Calculations on C8H8Br4 (P21/c) (+2.25% biaxial strain in the (001) plane) with HSE06+D3 yield a calculated band gap of 4.57 eV.
Calculations on FeNi$_9$Zn$_2$ (#123) with GAM yield a calculated band gap of 0.00 eV.
With rMS-RPBEl, we obtain for La3GeN (Pm-3m) a calculated band gap of 0.00 eV.
With HSE06, we obtain for Lu3In5 (Cmmm) a calculated band gap of 0.00 eV.